Computed values

We ran r2SCAN+rVV10 on the band of the O-H stretch of hydrogen-bonded OH bonded to Si (the lower in wavenumber of 2 such; one mode per cell) at the reacting site before the step O-H* + O-MoCl4* → (O)2MoCl3* + HCl (earlier: MoCl5 binds at O-H and loses Cl as HCl) on a-SiO<sub>2</sub> (4.1 OH/nm²) (1.5 nm² surface cell) (remark: not checked against measurements; one small patch, and a learned potential made the glass) and found that its infrared intensity (per cell, field normal to the surface) is 120 km/mol.